rev-vdW-DF2 predicts that YClBr2 (space group C2/m) has a bulk modulus of 11 GPa.